Simulation summary

According to r²SCAN, Sr incorporated on the Al sublattice in tetragonal InAlP2 in No. 115 has a nearest-neighbor Sr-P distance (charge state 0) of 2.81 angstrom, a Δr(Sr) from the lattice site, q = 0 of 0.52 angstrom, a nearest-neighbor Sr-P distance (charge state -1) of 2.82 angstrom and a Δr(Sr) from the lattice site, q = -1 of 0.05 angstrom.